Compound, Case, Functional, Remark, IR intensity per cell with the field normal to the surface [km/mol]
otherwise uncovered (001) face of silicon in its 2×1 reconstruction, "band of the wag of SiH2 bonded to two Si (one mode per cell) at the reacting site before the step SiH2* → Si* + H2(g) (bridging the two atoms of one dimer (Si and Si)), cell area 2.4 nm²", rev-vdW-DF2, not checked against measurements, 0.0
amorphous SiO₂ with 4.1 OH/nm², "band of the O-H stretch of hydrogen-bonded OH bonded to Si (one mode per cell) at the reacting site after the step O-H* + O-SiH3* → (O)2SiH2* + H2 (earlier: SiH3(NiPr2) binds at O-H and loses NiPr2 as HNiPr2), cell area 1.5 nm²", r2SCAN+rVV10, "not checked against measurements; one small patch, and a learned potential made the glass; the product may have lower forms", 0.2
(0001) surface of β-Si₃N₄ bearing 6.0 NH₂ and 6.0 NH per square nanometer, "band of the Si-N stretch of NH2 bonded to Si (mixed with the motion of the slab's own bonds; skeletal bend at Si bonded to four N; 9 modes per cell), cell area 1.5 nm²", rev-vdW-DF2, not checked against measurements, 170